Calculated properties

Al₂Ir₂MnNiSc₂ (P4̄m2) was studied in LDA (remark: doubtful: it includes the strain energy of another functional's geometry), where its formation energy equals -0.70 eV/atom.